compound; symmetry; case; method; result
Hf1 Rh2 Sn1; P6_3/mmc, hexagonal; -; r2SCAN meta-GGA; "shear modulus 53 GPa; Young's modulus 145 GPa"
As1 Li4 Sb3 Sr4; Pmn2_1, orthorhombic; -; the study of doping limits (r2SCAN+rVV10, against HSE06's band edges); "n-type doping limit below the conduction-band bottom -0.29 eV; p-type doping limit above the valence-band top -0.86 eV"
Be7 Hg1 Te8; F-43m, cubic; element: Te; r2SCAN, initial state alone; "mean initial-state estimate of the Te 3d5/2 binding energy 571.52 eV; range of the initial-state estimates of Te 3d5/2 over the sites 0.15 eV"
B6 Hf1 Ti2; R-3m, rhombohedral; (01-12) surface; r2SCAN meta-GGA; work function 4.33 eV
MgRuGa2; Fm-3m; -; HSE06 hybrid DFT; theoretical band gap 0.00 eV
Cu1 O5 Si2; C2/m, monoclinic; -; r2SCAN+U+rVV10; "density 2.88 g/cm³; energy above competing phases 67 meV/atom"
Ge2 Sc1; Cmcm, orthorhombic; -; r2SCAN+rVV10; formation energy -0.61 eV per atom
Ag2 As3 Li4 Na3; Cc, monoclinic; -; HSE06 hybrid DFT; theoretical band gap 0.84 eV
Au1 Ga1 Pd2; P4/mbm, tetragonal; -; r2SCAN meta-GGA; bulk modulus 157 GPa
Ba3 Be1 O4; R-3c, rhombohedral; -; r2SCAN meta-GGA; volume 17.6 Å³ per atom
Bi1 La3 N1; Pm-3m, cubic; -; r2SCAN+rVV10; formation energy -1.18 eV per atom
ZnAl6As4Se4; F-43m; -; r2SCAN+rVV10; "density 3.99 g/cm³; energy above competing phases 26 meV/atom; cohesive energy 3.90 eV/atom"